Calculated properties

| crystal | system | theory | result |
|---|---|---|---|
| Ag in place of one Si atom in the top plane of the Si/Ti-terminated Ti5Si3(0001) surface | Ag relaxes off the site | rev-vdW-DF2 | height of Ag above the clean surface's top atoms 0.78 Å; displacement of Ag from the lattice site 0.82 Å; distance from Ag to the nearest Ti 2.78 Å; Bader charge of Ag -0.72 e; largest displacement of a host atom 0.45 Å |
| Ag in place of one Si atom 4.6 Å below the Si/Ti-terminated C54-TiSi2(131) surface | axes a < b < c | rev-vdW-DF2 | height of Ag above the clean surface's top atoms -4.51 Å; displacement of Ag from the lattice site 0.08 Å; distance from Ag to the nearest Si 2.59 Å; distance from Ag to the nearest Ti 2.65 Å; Bader charge of Ag -0.62 e; largest displacement of a host atom 0.18 Å |